Calculated properties

Within r²SCAN+D3(BJ), gallium arsenate in F-43m, cubic (remark: doubtful) is found to have a hole mass (harmonic mean over directions) of 2.273 m_e.

Within DFT-PBEsol, Pb2S2Se3Zn3 in R3m, rhombohedral is found to have a hole mass (harmonic mean over directions) of 0.533 m_e.

BaSr2Pb3S6 in C2/m was studied in DFT (r2SCAN), where its hole mass (harmonic mean over directions) equals 0.409 m_e.

Within DFT (r2SCAN), CuLiNaPS4 in I-4, tetragonal (remark: doubtful) is found to have a hole mass (harmonic mean over directions) of 1.682 m_e.

Within DFT-PBEsol, GeK2Mg3P4 in C222, orthorhombic (remark: doubtful) is found to have a hole mass (harmonic mean over directions) of 0.712 m_e.

Within r²SCAN+D3(BJ)-ATM, CdHg2MgTe4 in Pm, monoclinic is found to have a hole mass (harmonic mean over directions) of 0.190 m_e.

Within DFT (r2SCAN), BaMgSe4Sn in P4/nbm, tetragonal is found to have a hole mass (harmonic mean over directions) of 0.773 m_e.

Within PBEsol+D3(BJ), Ca3MgC6 in Pm is found to have a hole mass (harmonic mean over directions) of 1.202 m_e.

CsLi4RbSb2 in Pmm2, orthorhombic was studied in hybrid DFT (HSE06), where its hole mass (harmonic mean over directions) equals 0.369 m_e.

Cd3Te5Zn2 in I-4m2, tetragonal was studied in r²SCAN+rVV10, where its hole mass (harmonic mean over directions) equals 0.219 m_e.

Ba3Mg3AsN2H3 in R3 was studied in LAK (remark: doubtful), where its hole mass (harmonic mean over directions) equals 1.605 m_e.

Within LMBJ, Cl4CuGa in I-4, tetragonal (remark: doubtful) is found to have a hole mass (harmonic mean over directions) of 9.107 m_e.

AsB4P2Sb in P-4m2, tetragonal was studied in TM, where its hole mass (harmonic mean over directions) equals 0.252 m_e.

Mg6STe5 in Pm, monoclinic was studied in r²SCAN+D3(BJ), where its hole mass (harmonic mean over directions) equals 0.567 m_e.

Within DFT (LDA), AuBeO4V in I-4, tetragonal (remark: doubtful) is found to have a hole mass (harmonic mean over directions) of 1.850 m_e.

Ca2InN4P in Pmn21, orthorhombic was studied in DFT (r2SCAN), where its hole mass (harmonic mean over directions) equals 2.155 m_e.